{"formula": "gas-phase ligand-exchange reaction Zr(CH3)2F2 + Al(CH3)3 → Zr(CH3)3F + Al(CH3)2F", "xc": "r2SCAN-D4//ωB97X-D3(BJ)", "remark": "not checked against measurements", "ΔrH(298 K) [kJ/mol]": 34.2}
{"formula": "the gas-phase ligand exchange MnCp2 + AlCl3 → MnCpCl + AlCpCl2", "xc": "ωB97M-V//ωB97X-D3(BJ)", "remark": "not checked against measurements; a ground state's spin is unsure", "ΔrH(298 K) [kJ/mol]": 2.2, "ΔrG(100 °C, 1 bar) [kJ/mol]": -0.8, "ΔrG(200 °C, 1 bar) [kJ/mol]": -1.9, "ΔrG(300 °C, 1 bar) [kJ/mol]": -3.1, "ΔrG(400 °C, 1 bar) [kJ/mol]": -4.3}